Calculated properties

HMn3Os (P63/mmc, hexagonal)
functional: DFT (r2SCAN)
average volume per atom: 11 A^3/atom